Simulation summary

Compound, Case, Functional, Remark, Result
Al(CH3)Cl2* dissociation to Al(CH3)Cl* + Cl* on the NiAl(110) surface exposing both Al and Ni, -, r2SCAN+rVV10//rev-vdW-DF2, this method puts whole depositions too far uphill, "reaction energy E_rxn, non-interacting separate adsorbates 0.16 eV"
α-Al2O3, "C_Al-C_O, in the q = +3 charge state", r²SCAN, -, "O Bader charge (one atom, 2.9 Å from the defect center) -1.67 e; Al Bader charge (one atom, 3.0 Å from the defect center) 2.50 e; O Bader charge (one atom, 3.1 Å from the defect center) -1.67 e; Al Bader charge (one atom, 3.1 Å from the defect center) 2.49 e; O Bader charge (one atom, 3.5 Å from the defect center) -1.68 e; Al Bader charge (one atom, 3.5 Å from the defect center) 2.51 e"
CH2CO on Ru(0001), -, rev-vdW-DF2, -, "adsorption-induced change in zero-point energy 0.06 eV; net Bader charge of the adsorbate -0.66 e; ΔWF on adsorption, 1.02 nm² per adsorbate -0.09 eV; highest harmonic vibrational frequency of the adsorbate 3044 1/cm"
"tetragonal (P42/nmc) ZrO2 with Ge on 12.5% of the cation sites, with the dopants filling adjacent cation planes in turn, normal to the polar phase's b axis", "stress-free, Zr28Ge4O64 cell", GGA-PBEsol, not checked against measurements, ε_∞ (mean) 5.48